First-principles data

* M-phase (P21/c) HfO2 (001) film with 6 layers of metal ions and vacuum on both sides, Cl substituted for O at 2 Cl per O, 1 O replaced per 26 Å² on each face: HSE06 on r2SCAN+rVV10 geometries (remark: not checked against measurements) E_surf (mean of both faces, relative to the crystal and free HCl and H2O at 0 K) 0.76 J m-2, total energy referenced to the monoclinic (P21/c) bulk crystal and isolated HCl and H2O at T = 0 K 208.6 meV per cation, reaction energy relative to the bare film per O replaced by 2 Cl, consuming HCl and releasing H2O (negative if favorable) -1.401 eV, size of the vacuum-level shift from one face to the other 0.00 eV, Δ(E_vac − E_VBM) relative to the bare film (bulk VBM, mean of the two faces) 0.62 eV
* a free-standing (101) film of 5 cation layers cut from tetragonal (P42/nmc) Hf0.5Zr0.5O2, indexed on a 3.6 × 3.6 × 5.2 Å cell, Hf and Zr in alternate planes, at -1.5% biaxial strain, bare: r2SCAN+rVV10 (remark: not checked against measurements) E_surf (mean of both faces, relative to the equally strained crystal) 1.40 J m-2, energy relative to the unstrained bulk monoclinic (P21/c) phase 485.7 meV per cation, energy of the equally strained parent crystal relative to the unstrained bulk monoclinic (P21/c) phase 103.4 meV per cation, vacuum level difference between the polar faces (positive minus negative) -0.06 eV
* M-phase (P21/c) ZrO2 (-111) film with 5 layers of metal ions and vacuum on both sides, clean surface, 2×1 supercell: one-shot HSE06 on r2SCAN+rVV10 orbitals and geometries (remark: not checked against measurements) E_surf (mean of both faces) 1.04 J m-2, relative energy ΔE referenced to monoclinic P21/c bulk 288.9 meV per cation